Computed values

Cd2PbSeTe2 (Cm) by GGA-PBEsol => lowest optical phonon at the zone centre (negative if imaginary) 20.72 cm⁻¹
(100) TlLi2AsS4 surface (I-42m), 6.6 Å thick by r²SCAN => electron affinity 3.98 eV